Task: estimate the ωB97M-V//PBE0-D3(BJ) result for the gas-phase reaction Sb(iBu)3 → Sb(iBu)2 + iBu.
Answer: ΔH_diss(298 K) of the bond 239.3 kJ/mol, Gibbs free energy change of the reaction at 298 K and 1 bar 177 kJ/mol, Gibbs free energy change of the reaction at 500 K and 1 bar 133 kJ/mol and Gibbs free energy change of the reaction at 700 K and 1 bar 88 kJ/mol

Q: What does CCSD(T)//PBE0-D3(BJ) give for the gas-phase reaction SnH2Me2 → SnHMe2 + H?
A: The ΔH_diss(298 K) of the bond is 322.3 kJ/mol.

Q: What does PBE0-D3(BJ) give for the gas-phase reaction PMe2Et → PMe2 + Et?
A: The ΔH_diss(298 K) of the bond is 286.1 kJ/mol and the entropy of reaction at 298 K and 1 bar is 188 J/(mol K).

Q: What does ωB97M(2)//PBE0-D3(BJ) give for the gas-phase reaction GeCl3(Me-amd) → GeCl2(Me-amd) + Cl (Me-amd: N,N'-dimethylacetamidinato)?
A: The ΔH_diss(298 K) of the bond is 372.9 kJ/mol.